DFT results

DFT-PBE predicts that the point defect Si_As in SrZn2As2 (P-3m1) (substituted fraction x = 1/12) has a unit-cell edge length a of 4.251 Å, a c-axis lattice parameter of 7.321 Å, a mean dopant–neighbour distance over the 4 closest atoms of 2.479 Å and a relative change in mean atomic volume of -0.300 %.